A neutral Sn-on-Se antisite (site 7 of 8) in a sheet of Zr2TaSnSe8 (36-atom cell) was studied in r²SCAN+SOC (remark: doubtful), where its vacuum work function equals 4.98 eV.
Within GGA-PBEsol, Pt2NiCuAl6(11-20) surface (P3m1, No. 156) (thickness t = 6.2 Å) is found to have a vacuum work function of 4.74 eV.
Within HSE06 hybrid DFT, the (311) surface of Cu3Ge (Pm-3m) (5.5 Å film) is found to have a vacuum work function of 4.41 eV. Experiment gives Cu3Ge (ε1, orthorhombic, Pmmn) a work function of 4.47 eV (film, epitaxial on c-plane sapphire, average, calibrated against HOPG, KPFM).
A (001) film of Cu3Sn (about 10 Å thick) was studied in GGA-PBEsol, where its vacuum work function equals 4.42 eV.
A film, in (100) orientation, of Sr2ZnPAs (roughly 14 angstroms thick, using the ordered phase's crystallographic axes, outermost phosphorus atoms replaced by antimony) was studied in r2SCAN meta-GGA, where its vacuum work function equals 3.29 eV.
Y2PTe(11-20) surface (P63/mmc, No. 194) (thickness t = 8.1 Å) was studied in GGA-PBEsol, where its vacuum work function equals 3.52 eV.
Ag4Cu3(100) surface (C2/m, No. 12) (thickness t = 9.4 Å) was studied in r2SCAN meta-GGA, where its vacuum work function equals 4.35 eV.
CaVGe3(10-10) surface (P63/mmc, No. 194) (thickness t = 21.3 Å) was studied in GAM, where its vacuum work function equals 3.86 eV.
A film, in (010) orientation, of Zr2PtGe (ca. 8 Å thick, in the ordered crystal's own setting) was studied in HSE06 hybrid DFT, where its vacuum work function equals 3.82 eV.
Within DFT-LDA, WRu2Ga(110) surface (P4/mmm, No. 123) (thickness t = 6.3 Å) is found to have a vacuum work function of 5.07 eV.
La2AgCu(010) surface (Pmn21, No. 31) (thickness t = 22.4 Å) was studied in GGA-PBEsol, where its vacuum work function equals 2.57 eV.
SrAg2GaSi(100) surface (I4mm, No. 107) (thickness t = 4.4 Å) was studied in HSE06 hybrid DFT, where its vacuum work function equals 3.44 eV.
Within vdW-DF-cx, a film, in (010) orientation, of Ga (about 12 Å thick, with indium in place of the outermost gallium) is found to have a vacuum work function of 3.78 eV.
ThPd2Ge2(100) surface (I4/mmm, No. 139) (thickness t = 8.5 Å) was studied in r2SCAN meta-GGA, where its vacuum work function equals 4.20 eV.
CaMgZn2Al(100) surface (I-4m2, No. 119) (thickness t = 12.6 Å) was studied in r2SCAN meta-GGA, where its vacuum work function equals 3.65 eV.
TiRh2(010) surface (Pnma, No. 62) (thickness t = 8.2 Å) was studied in DFT-LDA, where its vacuum work function equals 4.50 eV.